Simulation summary

When a C atom (in a molecule with no bond to the surface; bonded to 3 H and C; one of 2 alike) of intact adsorbed iPrOH on α-cristobalite SiO2(101) with 4.9 single silanols per nm² (coverage 0.61 per nm²) is calculated with r²SCAN+rVV10, the bond length C-H is 1.09 Å, the bond length C-C is 1.52 Å and the height above the adsorbate-free surface's top heavy atom is 2.4 Å.